Computed values

| formula | symmetry | case | theory | theoretical largest energy gap near the Fermi level [eV] | theoretical energy gap between occupied and unoccupied states [eV] | observed |
|---|---|---|---|---|---|---|
| GaAl3B2As6 | No. 8 | neutral interstitial Ga (Ga_i), 36-atom host supercell | RPBE | 0.395 | 0.000 | - |
| wurtzite GaN | P63mc | - | PBE0@PBE | 3.575 | 3.575 | band gap = 3.4 eV (2H) |